Simulation summary

Compound; Theory; Remark; Defect segregation energy with respect to bulk RuAl (negative = bound) [eV]
vacancy-mediated diffusion of substitutional Zn paired with a vacancy on the Ru sublattice along the Σ3 (112)[1-10] symmetric tilt boundary of CsCl-type RuAl; DFT (r2SCAN); not checked against measurements; -0.66